DFT results

HSE06@PBE run on BaK2MgO8P2 [P-3m1], (0001) in-plane biaxial strain of -1.5%, no out-of-plane cell relaxation finished: calculated band gap = 7.52 eV
vdW-DF-C09 run on Ru3Ta [Pm-3m], +1.5% uniaxial deformation along [110] finished: density of states within about 0.2 eV of the Fermi level = 1.110 states/eV per atom, mean Fermi velocity = 4.842 10⁵ m/s